Calculated properties

InK3P2 (Ibam) by DD-r²SCANH with spin-orbit coupling → minimum direct energy gap less the fundamental gap with the dielectric-dependent hybrid DD-r²SCANH 0.02 eV
InZnLiAsP (P3m1) by DD-r²SCANH with spin-orbit coupling → minimum direct energy gap less the fundamental gap with the dielectric-dependent hybrid DD-r²SCANH 0.00 eV
MoNS (P63/mmc) by DD-r²SCANH with spin-orbit coupling → minimum direct energy gap less the fundamental gap with the dielectric-dependent hybrid DD-r²SCANH 0.07 eV
ottemannite Sn2S3 (Pnma) by DD-r²SCANH with spin-orbit coupling → minimum direct energy gap less the fundamental gap with the dielectric-dependent hybrid DD-r²SCANH 0.09 eV
MgZnTeSe (R3m) by DD-r²SCANH with spin-orbit coupling → minimum direct energy gap less the fundamental gap with the dielectric-dependent hybrid DD-r²SCANH 0.00 eV
orthorhombic ZnSiN2 by DD-r²SCANH with spin-orbit coupling → minimum direct energy gap less the fundamental gap with the dielectric-dependent hybrid DD-r²SCANH 0.31 eV
GeBrF (Pna21) by DD-r²SCANH with spin-orbit coupling → minimum direct energy gap less the fundamental gap with the dielectric-dependent hybrid DD-r²SCANH 0.13 eV
Sc2O3 (Pna21) by DD-r²SCANH → minimum direct energy gap less the fundamental gap with the dielectric-dependent hybrid DD-r²SCANH 0.05 eV
TiAg2S3 (P31m) by DD-r²SCANH with spin-orbit coupling → minimum direct energy gap less the fundamental gap with the dielectric-dependent hybrid DD-r²SCANH 0.11 eV
TiMgRb3Br9 (P3m1) by DD-r²SCANH with spin-orbit coupling → minimum direct energy gap less the fundamental gap with the dielectric-dependent hybrid DD-r²SCANH 0.02 eV
BP (R3m) by DD-r²SCANH → minimum direct energy gap less the fundamental gap with the dielectric-dependent hybrid DD-r²SCANH 1.76 eV
ferroelectric LiNbO3 (R3c) by DD-r²SCANH with spin-orbit coupling → minimum direct energy gap less the fundamental gap with the dielectric-dependent hybrid DD-r²SCANH 0.09 eV
CsAuGe2Cl6 (Pa-3) by DD-r²SCANH with spin-orbit coupling → minimum direct energy gap less the fundamental gap with the dielectric-dependent hybrid DD-r²SCANH 0.00 eV
YMgCN3 (R3m) by DD-r²SCANH with spin-orbit coupling → minimum direct energy gap less the fundamental gap with the dielectric-dependent hybrid DD-r²SCANH 0.51 eV
FrH (P63/mmc) by DD-r²SCANH with spin-orbit coupling → minimum direct energy gap less the fundamental gap with the dielectric-dependent hybrid DD-r²SCANH 0.32 eV
Sr3BaCs4As4O12 (P1) by DD-r²SCANH with spin-orbit coupling → minimum direct energy gap less the fundamental gap with the dielectric-dependent hybrid DD-r²SCANH 0.08 eV
zinc-blende GaAs (F-43m) by DD-r²SCANH with spin-orbit coupling → minimum direct energy gap less the fundamental gap with the dielectric-dependent hybrid DD-r²SCANH 0.00 eV
perovskite TiCaO3 (Pnma) by DD-r²SCANH → minimum direct energy gap less the fundamental gap with the dielectric-dependent hybrid DD-r²SCANH 0.00 eV
Be2B2O5 (Ima2) by DD-r²SCANH → minimum direct energy gap less the fundamental gap with the dielectric-dependent hybrid DD-r²SCANH 0.30 eV
forsterite (Mg2SiO4) (Pnma) by DD-r²SCANH → minimum direct energy gap less the fundamental gap with the dielectric-dependent hybrid DD-r²SCANH 0.00 eV
AlCuTeSe (P2221) by DD-r²SCANH with spin-orbit coupling → minimum direct energy gap less the fundamental gap with the dielectric-dependent hybrid DD-r²SCANH 0.00 eV
VBiO4 (I-42m) by DD-r²SCANH with spin-orbit coupling → minimum direct energy gap less the fundamental gap with the dielectric-dependent hybrid DD-r²SCANH 0.19 eV
Na2S3 (Cmc21) by DD-r²SCANH → minimum direct energy gap less the fundamental gap with the dielectric-dependent hybrid DD-r²SCANH 0.11 eV
ZnAlAsSe (R3m) by DD-r²SCANH with spin-orbit coupling → minimum direct energy gap less the fundamental gap with the dielectric-dependent hybrid DD-r²SCANH 0.00 eV
MoMgSeO6 (P21212) by DD-r²SCANH with spin-orbit coupling → minimum direct energy gap less the fundamental gap with the dielectric-dependent hybrid DD-r²SCANH 0.05 eV
Cu3KSe2 (P-3m1) by DD-r²SCANH with spin-orbit coupling → minimum direct energy gap less the fundamental gap with the dielectric-dependent hybrid DD-r²SCANH 0.39 eV
theta-AlF3 by DD-r²SCANH → minimum direct energy gap less the fundamental gap with the dielectric-dependent hybrid DD-r²SCANH 0.00 eV
Cu3BO3 (R-3c) by DD-r²SCANH with spin-orbit coupling → minimum direct energy gap less the fundamental gap with the dielectric-dependent hybrid DD-r²SCANH 0.00 eV
AlGa3Li2As2Te4 (P-4m2) by DD-r²SCANH with spin-orbit coupling → minimum direct energy gap less the fundamental gap with the dielectric-dependent hybrid DD-r²SCANH 0.03 eV
Fe2VAl (Fm-3m) by DD-r²SCANH → minimum direct energy gap less the fundamental gap with the dielectric-dependent hybrid DD-r²SCANH 0.31 eV
LuCaB3O7 (Cmm2) by DD-r²SCANH with spin-orbit coupling → minimum direct energy gap less the fundamental gap with the dielectric-dependent hybrid DD-r²SCANH 0.13 eV
Ti3Y2O9 (P212121) by DD-r²SCANH with spin-orbit coupling → minimum direct energy gap less the fundamental gap with the dielectric-dependent hybrid DD-r²SCANH 0.03 eV